Simulation summary

## 0.5 ML O(3-fold hollow)/Mo(110)-(2×1), surface Mo atom (bonded to 2 O and 10 Mo, and to O of the adsorbate; 1.1 Å below the adsorbate-free surface's top heavy atom) beside reacted CF3COOH (split into C2F3O2 (on Mo) and H (on Mo)), adsorption density 0.89 nm⁻²
PBEsol ΔSCF on r2SCAN+rVV10 geometries results
remark: its lab check passed, but had no case like this; other products may be lower
binding energy of the Mo 3d5/2 photoemission line (zero at the Fermi level, calibrated using one measured line): 228.30 eV
Mo 3d5/2 binding energy shift relative to the substrate peak: 0.41 eV